formula, space group, theory, remark, energy of mixing from BiSbS3 and ScSbS3 in the C2/m structure [meV/atom]
Bi1 S6 Sb2 Sc1, "Cm, no. 8", B3PW91, doubtful: it includes the strain energy of another functional's geometry, 10.46